DFT results

compound & space group & functional & total magnetic moment without the Ho 4f contribution [μB per formula unit] \\
\hline
K3Ce2HoS6 & C2/m & r2SCAN+rVV10 & 0.00 \\
GdHoAg$_{2}$O$_{4}$ & No. 164 & r²SCAN & 0.00 \\